DFT results

gaseous VCl3(NHtBu)⁺, singlet, cation of: (tert-butylamido)trichlorovanadium by B2GP-PLYP-D3(BJ)//ωB97X-D3(BJ) (remark: the ion is at best metastable) → ΔE_elec(triplet − singlet) 1.61 eV